When NbNi5Cu2 (I4/mmm) is calculated with r²SCAN, the λ_ep⟨(ħω)²⟩ is 60.9 meV² and the logarithmic average phonon frequency ω_log in r2SCAN, including any spin-orbit correction is 20.2 meV.
We ran Eliashberg theory (on r2SCAN's linear response, with PBEsol's spin-orbit correction) on BiPt2Te3 (P-3m1) and found that its λ_ep⟨(ħω)²⟩ is 58.1 meV² and its logarithmic average phonon frequency ω_log in r2SCAN, including any spin-orbit correction is 9.8 meV.
When Ti2WIn (P4/mmm) is calculated with Eliashberg theory (on r2SCAN's linear response, with PBEsol's spin-orbit correction), the λ_ep⟨(ħω)²⟩ is 209 meV² and the logarithmic average phonon frequency ω_log in r2SCAN, including any spin-orbit correction is 18.3 meV.
When Th2Rh6Be (Fm-3m) is calculated with Eliashberg theory (on r2SCAN's linear response, with PBEsol's spin-orbit correction), the λ_ep⟨(ħω)²⟩ is 114 meV² and the logarithmic average phonon frequency ω_log in r2SCAN, including any spin-orbit correction is 14.3 meV.
We ran r²SCAN on MnP-type NiSi and found that its λ_ep⟨(ħω)²⟩ is 195 meV² and its logarithmic average phonon frequency ω_log in r2SCAN, including any spin-orbit correction is 24.4 meV.
When Ca5Rh2 (C2/c) is calculated with r²SCAN, the λ_ep⟨(ħω)²⟩ is 33.6 meV² and the logarithmic average phonon frequency ω_log in r2SCAN, including any spin-orbit correction is 11.0 meV.
We ran r²SCAN on C49 TiSi₂ and found that its λ_ep⟨(ħω)²⟩ is 268 meV² and its logarithmic average phonon frequency ω_log in r2SCAN, including any spin-orbit correction is 32.2 meV.
When Cu5Zn2Ge (I4/mmm) is calculated with r²SCAN, the λ_ep⟨(ħω)²⟩ is 84.5 meV² and the logarithmic average phonon frequency ω_log in r2SCAN is 14.0 meV.
We ran Eliashberg theory (on r2SCAN's linear response, with PBEsol's spin-orbit correction) on Hf₃GaN (Cmcm) and found that its λ_ep⟨(ħω)²⟩ is 253 meV² and its logarithmic average phonon frequency ω_log in r2SCAN, including any spin-orbit correction is 16.7 meV.